{"compound": "thermal ALD of Mo on Mo(110) from MoCl5, then HCHO", "system": "doses: 10 Pa for 2 s then 100 Pa for 10 s, with 5 s purges", "method": "a mean-field microkinetic model on optB88-vdW//rev-vdW-DF2 (worse than guessing on published processes)", "remark": "this model missed its lab check; saturation is unsure, as dense layers rebuild the surface; no growth of Mo, with solid MoCl2 favoured; that may be false, as this functional puts deposition too far uphill", "net per-cycle Mo growth at 100 °C [atoms/nm²]": 0.00, "net per-cycle Mo growth at 200 °C [atoms/nm²]": 0.00}
{"compound": "thermal-mode ALD of Mo₃Si, step 1 MoBr₄, step 2 SiH₃CH₃, on the Si-terminated Mo₃Si(110) growth surface", "system": "doses: 10 Pa for 2 s then 100 Pa for 10 s, with 5 s purges", "method": "a mean-field microkinetic model on RPBE//rev-vdW-DF2 (worse than guessing on published processes)", "remark": "this model missed its lab check; growth from the precursor alone may be false; saturation is unsure, as dense layers rebuild the surface; self-limited growth, off the film's composition, with solid C favoured", "net per-cycle Mo growth at 200 °C [atoms/nm²]": 0.16, "net per-cycle Si growth at 200 °C [atoms/nm²]": 0.10, "net per-cycle Mo growth at 300 °C [atoms/nm²]": 0.21, "net per-cycle Si growth at 300 °C [atoms/nm²]": 0.41, "net per-cycle Mo growth at 400 °C [atoms/nm²]": 0.79, "net per-cycle Si growth at 400 °C [atoms/nm²]": 1.6}
{"compound": "thermal ABC-type ALD of MoSi₂ (A = MoF₅, B = SiCl₄, C = H₂) on Si-terminated tetragonal MoSi₂(112)", "system": "doses: 10 Pa for 2 s then 100 Pa for 10 s then 100 Pa for 10 s, with 5 s purges", "method": "a mean-field microkinetic model on RPBE//rev-vdW-DF2 (worse than guessing on published processes)", "remark": "this model missed its lab check; growth from the precursor alone may be false; saturation is unsure, as dense layers rebuild the surface; no growth of MoSi2; that may be false, as this functional puts deposition too far uphill; not yet steady", "net per-cycle Mo growth at 200 °C [atoms/nm²]": 0.00, "net per-cycle Si growth at 200 °C [atoms/nm²]": -0.039, "net per-cycle Mo growth at 300 °C [atoms/nm²]": 0.00, "net per-cycle Si growth at 300 °C [atoms/nm²]": 0.00}